Simulation summary

rutile MgF2 in No. 136, F-site S by HSE (remark: the host's gap may be too narrow; not checked against measurements) → transition level above valence band (+1/0) 3.10 eV, transition level below conduction band (+1/0) 6.37 eV, transition level above valence band (0/-1) 5.64 eV, transition level below conduction band (0/-1) 3.83 eV
Se adatom on free-standing monolayer 2H-WSe2 by HSE (remark: such values missed their lab check) → transition level above valence band (0/-1) 2.26 eV, transition level below conduction band (0/-1) -0.19 eV, transition level relative to the vacuum level (0/-1) -3.21 eV
amorphous In-Ga-Zn oxide (In:Ga:Zn = 5:1:6), Zn atom (neighbours O at 1.90, 1.92 and 1.94 Å; nearest metal Ga at 2.69 Å; 5.12 Å from the defect) at an O vacancy holding one H (charge 0; as H on metal; the missing O was bonded to 3 In and 1 Ga; nearest metals In at 2.2 Å, Ga at 2.5 Å, In at 2.7 Å, In at 2.9 Å and Zn at 3.4 Å) by HSE06 on r²SCAN geometries (remark: a learned potential made the glass; it may ionize in a larger cell; this form is never the stable one in HSE06) → net s spin on the atom (in its PAW sphere) 0.036 electrons, net p spin on the atom (in its PAW sphere) 0.052 electrons, net d spin on the atom (in its PAW sphere) 0.017 electrons
Hf monomer on Ru(0001) by transition-state theory on PBEsol with r²SCAN+rVV10's prefactor (remark: the same calculation in r2SCAN+rVV10 missed its lab check on barriers) → rate per path of hopping in the easiest direction (25 °C) 540000 s⁻¹, rate per path of hopping in the easiest direction (100 °C) 1.1e+07 s⁻¹, rate per path of hopping in the easiest direction (250 °C) 3.5e+08 s⁻¹, rate per path of hopping in the easiest direction (400 °C) 2.3e+09 s⁻¹
polar orthorhombic (Pca21) ZrO2 with Lu on 3.12% of the cation sites and Nb on 3.12% of the cation sites, stress-free, one quasi-random Zr30LuNbO64 cell, uniform polarization reversal with oxygen crossing the cation planes, through Pbcm by HSE06 on r²SCAN+rVV10 geometries (remark: not checked against measurements) → switching barrier 162.8 meV per formula unit
aqueous equilibrium C2H5O7P2³⁻ ⇌ C2H4O7P2⁴⁻ + H⁺, ligand, in any protonation state: 1-hydroxyethane-1,1-diphosphonate by ωB97M-V/SMD//B3LYP-D4 with 12 explicit outer waters (remark: the method's mean absolute error on like measurements is 1.1 log units) → pKa at 25 °C 12.2, standard Gibbs energy of reaction at 25 °C 69.9 kJ/mol
amorphous Al2O3 surface with an OH density of 7.2 nm⁻², reaction [C2H2N3]* + Mo(CO)6 → [C2H2N3]Mo(CO)5* + CO at a full inhibitor layer of 1,2,4-triazole (bound by triazole + OH* → C2H2N3* + H2O; 2.7 per nm²), less one molecule per cell,, cell footprint 1.11 nm², gas pressure set to 10 Pa by transition-state theory on rev-vdW-DF2//r²SCAN+rVV10 (remark: not checked against measurements; an unconfirmed saddle; one patch of a glass that a learned potential made; the separated products may be too high; the slab has a lower form; with estimated vibrations) → log10 of the net rate per site in s⁻¹, ignoring competing reactions (150 °C) -10.7, log10 of the net rate per site in s⁻¹, ignoring competing reactions (250 °C) -8.6, log10 of the net rate per site in s⁻¹, ignoring competing reactions (350 °C) -7.1
monoclinic ZrO2 in No. 14, O-site As, charge +2, spin 1/2, on the O site with 3 Zr at a mean 2.09 Å, about C1 symmetry, nucleus: O with 3 Zr at 2.10 to 2.23 Å and 1 As at 2.28 Å, 2.28 Å from the atom with the most spin by HSE (remark: this charge is never the stable one; the sign means little, as η is near 1) → quadrupole coupling eQVzz/h of ¹⁷O 2.09 MHz, field-gradient asymmetry η 0.94
self-supporting (011)-cut sheet of orthorhombic HfO2 (polar space group Pmn2_1, No. 31) made up of 2 layers of cations, orientation given for a 3.4 × 5.1 × 3.8 Å bulk cell, uncapped, face labels follow the film's initial, as-cut polarization by PBEsol on r²SCAN+rVV10 geometries (remark: not checked against measurements; the film left that phase as it relaxed, and what it became depends on the search) → excess energy per surface area (mean of both faces, relative to the crystal) 1.034 J/m², energy relative to the bulk monoclinic (P21/c) phase 815.9 meV per cation, vacuum level at the polarization's positive face minus that at its negative face 0.00 eV
reaction Ir(acac)2* → Ir(acac)* + acac* on Al/Ir-terminated IrAl(110), acac: acetylacetonate by rev-vdW-DF2 (remark: this method missed its lab check; DFT didn't follow the whole path) → activation barrier from the adsorbed reactant 1.60 eV
a-Al2O3/a-InGaZn4O7 stack, Zn atom (bonded to 3 O at 1.86 to 1.94 Å; 3.4 Å from the defect's centre; 1.8 Å into the amorphous InGaZn4O7 from the interface) at an O vacancy with 2 N in place of 2 O beside it (charge +2; 1.2 Å into the amorphous Al2O3 from the interface) in a stack by r²SCAN ΔSCF on HSE06 geometries (remark: atoms' shifts narrowly missed their lab check; one small model of the interface; includes a wider rearrangement of the stack) → core-level Zn 2p binding-energy shift (relative to the same atom without the defect) 0.51 eV
amorphous In-Ga-Zn-O (In:Ga:Zn = 2:1:1), In atom (with a share of the trapped electrons; neighbours O at 2.07, 2.11 and 2.20 Å; nearest metal Zn at 2.63 Å; 4.41 Å from the defect) at interstitial H (charge -1; as a hydroxyl; nearest metals In at 2.5 Å, Zn at 2.6 Å, Ga at 2.6 Å, In at 2.6 Å and In at 3.0 Å) by HSE06 ΔSCF on r²SCAN geometries (remark: not checked against measurements; a learned potential made the glass; it may ionize in a larger cell; metals trap two of the electrons, and in HSE06 such forms are almost never as stable as charge +1; includes a lasting rearrangement of the glass; without the cell's charged background, about 0.2 eV higher per unit of positive charge) → core-level In 3d binding-energy shift (relative to its element's mean in the defect-free film) -0.97 eV